Crystal; Symmetry; Case; Method; Theoretical widest DOS gap near the Fermi level E_F [eV]; Theoretical E_LUMO − E_HOMO [eV]
orthorhombic TiGe3O8; Pmmm, orthorhombic; Al replacing Ti (Al_Ti), 1 of 4 replaced; HSE06 hybrid DFT; 3.310; 0.000